crystal	symmetry	method	result
GePb4Te5	I4, no. 79	r2SCAN+rVV10 shifted to the HSE06 gap	n∞ 4.87; ε∞ 23.7; index of refraction n for 589 nm light 6.82; zero-frequency electronic birefringence Δn(0) 0.494; double refraction for 589 nm light 0.373; direct absorption edge (α = 1 μm⁻¹) 1.31 eV
C36H28N2NiO2	P-1, no. 2	r2SCAN+rVV10 shifted to the HSE06 gap	n∞ 1.93; ε∞ 3.71; index of refraction n for 589 nm light 2.05; zero-frequency electronic birefringence Δn(0) 0.519; double refraction for 589 nm light 0.671; direct absorption edge (α = 1 μm⁻¹) 2.68 eV
O12TiV7	P1, no. 1	r2SCAN+U shifted to the HSE06 gap	n∞ 2.88; ε∞ 8.28; index of refraction n for 589 nm light 2.59; zero-frequency electronic birefringence Δn(0) 0.371; double refraction for 589 nm light 0.307; direct absorption edge (α = 1 μm⁻¹) 1.15 eV
AsCa2I	R-3m, no. 166	r2SCAN+rVV10 shifted to the HSE06 gap	n∞ 2.39; ε∞ 5.73; index of refraction n for 589 nm light 2.63; zero-frequency electronic birefringence Δn(0) 0.014; double refraction for 589 nm light 0.066; direct absorption edge (α = 1 μm⁻¹) 2.57 eV
AgBa3S6U	R-3c, no. 167	r2SCAN+rVV10 shifted to the HSE06 gap	n∞ 2.37; ε∞ 5.60; index of refraction n for 589 nm light 2.54; zero-frequency electronic birefringence Δn(0) 0.052; double refraction for 589 nm light 0.089; direct absorption edge (α = 1 μm⁻¹) 2.62 eV
AgNpO5Se	P-1, no. 2	r2SCAN shifted to the HSE06 gap	n∞ 1.97; ε∞ 3.88; index of refraction n for 589 nm light 2.01; zero-frequency electronic birefringence Δn(0) 0.124; double refraction for 589 nm light 0.130; Abbe value 35
IrO6ScY	P-31c, no. 163	r2SCAN shifted to the HSE06 gap	n∞ 2.50; ε∞ 6.24; index of refraction n for 589 nm light 3.31; zero-frequency electronic birefringence Δn(0) 0.123; double refraction for 589 nm light 0.220; direct absorption edge (α = 1 μm⁻¹) 1.98 eV
NaGdMo2O8	I-4	r2SCAN shifted to the HSE06 gap	n∞ 2.10; ε∞ 4.40; index of refraction n for 589 nm light 2.15; zero-frequency electronic birefringence Δn(0) 0.065; double refraction for 589 nm light 0.070; Abbe value 27
FeC4PH12Br4	F-43m, no. 216	r2SCAN+rVV10 shifted to the HSE06 gap	n∞ 1.72; ε∞ 2.96; index of refraction n for 589 nm light 1.78; Abbe value 14; direct absorption edge (α = 1 μm⁻¹) 3.32 eV; calculated offset of the absorption onset above the band gap 0.05 eV
H3Np	Cmc21, no. 36	r2SCAN shifted to the HSE06 gap	n∞ 2.84; ε∞ 8.09; index of refraction n for 589 nm light 3.01; zero-frequency electronic birefringence Δn(0) 0.079; double refraction for 589 nm light 0.083; direct absorption edge (α = 1 μm⁻¹) 1.35 eV
CsMo(SO4)2	P-3	r2SCAN+U shifted to the HSE06 gap	n∞ 1.67; ε∞ 2.80; index of refraction n for 589 nm light 1.69; zero-frequency electronic birefringence Δn(0) 0.006; double refraction for 589 nm light 0.006; Abbe value 47
CrI6Ir	C2, no. 5	r2SCAN+U+rVV10 shifted to the HSE06 gap	n∞ 2.58; ε∞ 6.68; index of refraction n for 589 nm light 3.06; zero-frequency electronic birefringence Δn(0) 0.170; double refraction for 589 nm light 0.575; direct absorption edge (α = 1 μm⁻¹) 1.88 eV
BHSe	C2/m, no. 12	r2SCAN+rVV10 shifted to the HSE06 gap	n∞ 2.14; ε∞ 4.58; index of refraction n for 589 nm light 2.20; zero-frequency electronic birefringence Δn(0) 0.363; double refraction for 589 nm light 0.405; Abbe value 26
Li2Rb2Se4Zr	C2/m, no. 12	r2SCAN+rVV10 shifted to the HSE06 gap	n∞ 2.40; ε∞ 5.76; index of refraction n for 589 nm light 2.67; zero-frequency electronic birefringence Δn(0) 0.203; double refraction for 589 nm light 0.121; direct absorption edge (α = 1 μm⁻¹) 1.76 eV
AgBiNiF6	P-31c	r2SCAN+U shifted to the HSE06 gap	n∞ 1.66; ε∞ 2.77; index of refraction n for 589 nm light 1.69; zero-frequency electronic birefringence Δn(0) 0.055; double refraction for 589 nm light 0.056; Abbe value 39
RbCaNbS4	P21/m	r2SCAN+rVV10 shifted to the HSE06 gap	n∞ 2.23; ε∞ 4.97; index of refraction n for 589 nm light 2.38; zero-frequency electronic birefringence Δn(0) 0.091; double refraction for 589 nm light 0.118; Abbe value 10